Calculated properties

tetragonal thorium diarsenide / r²SCAN+rVV10 / net magnetic moment: 0.00 μB/atom
PbGe2S4 (Ama2) / r²SCAN+rVV10 / net magnetic moment: 0.00 μB/atom